Simulation summary

amorphous In-Ga-Zn oxide (In:Ga:Zn = 5:1:6), Zn atom (bonded to 4 O; 3.92 Å from the defect) at an O vacancy (charge +2; the missing O was bonded to 4 In; nearest metals In at 1.8 Å, In at 2.2 Å, In at 2.2 Å, In at 2.8 Å and In at 3.6 Å) by LAK on r2SCAN geometries (remark: such values missed their lab check; a learned potential made the glass; includes a lasting rearrangement of the glass) -> quadrupole coupling C_Q of ⁶⁷Zn -24.5 MHz
indium zinc oxide (amorphous, 2 In per 1 Zn), Zn atom (bonded to 4 O; 3.75 Å from the defect) at an O vacancy holding one H (charge -1; as H on metal; the missing O was bonded to 3 In; nearest metals In at 2.0 Å, In at 2.0 Å, In at 2.2 Å, In at 3.3 Å and In at 3.8 Å) by LAK on r2SCAN geometries (remark: such values missed their lab check; a learned potential made the glass; the structure isn't a minimum in HSE06; it may ionize in a larger cell; metals trap two of the electrons, and in HSE06 such forms are almost never as stable as charge +1; includes a lasting rearrangement of the glass; the sign means little, as η is near 1) -> quadrupole coupling C_Q of ⁶⁷Zn 18.0 MHz